Computed values

When LaAgZn₂ in No. 160 is calculated with vdW-DF-C09, the volume is 20.8 Å³ per atom. When Na₂AgPO₄ in No. 121 is calculated with DFT-r2SCAN, the formation energy is -2.02 eV per atom.